Computed values

GaBNAs (space group No. 38); rev-vdW-DF2; computed smallest direct gap: 1.447 eV
Pd9Al2Cd (space group No. 164); DFT-PBEsol; bulk modulus: 183 GPa
SnGe (space group No. 156), under 1.5 GPa pressure; DFT-r2SCAN; a-axis lattice constant: 4.296 angstrom; cell length c: 10.62 angstrom; mass per unit volume: 5.618 g/cm³; average distance from each atom to its closest neighbor: 2.608 angstrom; smallest first-neighbour distance of tin: 2.617 angstrom; longest center-to-vertex distance in the Sn coordination polyhedron: 2.731 angstrom
Rh2PdAuNi4Ge4 (space group I4mm); v2-sregTM; DOS within ~0.4 eV of EF: 0.315 states/eV per atom
Mg2BeHgZn2S6 (space group No. 5); DFT-PBEsol; computed band-gap energy: 2.0 eV
Sc2TiN3 (space group No. 71); r2SCAN+rVV10; DOS within ~0.2 eV of EF: 0.235 states/eV per atom
LaY2TiO (space group No. 123); SCAN+rVV10; formation energy: -1.2 eV atom⁻¹
hexagonal cadmium(II) sulfide; MGGAC; computed smallest direct gap: 2.217 eV [measured: band gap 2.4 eV (greenockite)]